{"formula": "MnCs₃O₃", "sg": "#2", "xc": "DFT-r2SCAN", "calculated smallest direct band-gap energy Eg,dir [eV]": 1.86}
{"formula": "CuMnF4", "sg": "Pc", "xc": "r2SCAN+U", "calculated smallest direct band-gap energy Eg,dir [eV]": 1.13}
{"formula": "Fe₂O₅P", "sg": "#109", "xc": "DFT-r2SCAN", "calculated smallest direct band-gap energy Eg,dir [eV]": 0.51}
{"formula": "MgTlLiTe₂", "sg": "#131", "xc": "DFT-HSE06", "calculated smallest direct band-gap energy Eg,dir [eV]": 2.65}
{"formula": "Cs2TlNbTe4", "sg": "Fddd", "xc": "DFT-HSE06", "calculated smallest direct band-gap energy Eg,dir [eV]": 2.23, "calculated SOC-corrected band gap [eV]": 2.18}
{"formula": "Y₂SrTe₄", "sg": "#166", "xc": "DFT-PBE", "calculated smallest direct band-gap energy Eg,dir [eV]": 1.95}
{"formula": "PtZnO₃", "sg": "#148", "xc": "DFT-HSE06", "calculated smallest direct band-gap energy Eg,dir [eV]": 3.46, "calculated SOC-corrected band gap [eV]": 3.32}
{"formula": "CoMnTeO6", "sg": "P42nm", "xc": "r2SCAN+U", "calculated smallest direct band-gap energy Eg,dir [eV]": 0.60}
{"formula": "SnOsTiMg", "sg": "#216", "xc": "DFT-HSE06", "calculated smallest direct band-gap energy Eg,dir [eV]": 1.20}
{"formula": "CsKAgSb", "sg": "Pbcm", "xc": "DFT-HSE06", "calculated smallest direct band-gap energy Eg,dir [eV]": 1.84}
{"formula": "AgYS₂", "sg": "#166", "xc": "DFT-HSE06", "calculated smallest direct band-gap energy Eg,dir [eV]": 3.27}
{"formula": "Rh₃Te₃BrCl₂", "sg": "#12", "xc": "DFT-HSE06", "calculated smallest direct band-gap energy Eg,dir [eV]": 1.64}